Computed values

When monoclinic Hg<sub>2</sub>CdTe<sub>3</sub> (Cc) (at 300 K) is calculated with r2SCAN+rVV10, the phonon thermal conductivity in the a direction inside one 100 nm grain is 0.40 W m-1 K-1, the κ<sub>L</sub> along b in a single 100 nm grain is 0.38 W m-1 K-1 and the lattice thermal conductivity along the c axis within a single 100 nm grain is 0.43 W m-1 K-1.
When orthorhombic CuCoSnS<sub>4</sub> (Imma) (at 600 K) is calculated with DFT (r2SCAN), the phonon thermal conductivity in the a direction inside one 100 nm grain is 2.4 W m-1 K-1, the κ<sub>L</sub> along b in a single 100 nm grain is 2.2 W m-1 K-1 and the lattice thermal conductivity along the c axis within a single 100 nm grain is 2.0 W m-1 K-1.
We ran DFT (r2SCAN) on monoclinic MgGe(PO<sub>4</sub>)<sub>2</sub> (C2/m) (at 600 K) and found that its phonon thermal conductivity in the a direction inside one 100 nm grain is 4.0 W m-1 K-1, its κ<sub>L</sub> along b in a single 100 nm grain is 5.5 W m-1 K-1 and its lattice thermal conductivity along the c axis within a single 100 nm grain is 2.7 W m-1 K-1.
When orthorhombic K<sub>2</sub>Hf<sub>2</sub>O<sub>5</sub> (Pnna) (at 300 K) is calculated with DFT (r2SCAN), the phonon thermal conductivity in the a direction inside one 100 nm grain is 1.6 W m-1 K-1, the κ<sub>L</sub> along b in a single 100 nm grain is 1.6 W m-1 K-1 and the lattice thermal conductivity along the c axis within a single 100 nm grain is 1.3 W m-1 K-1.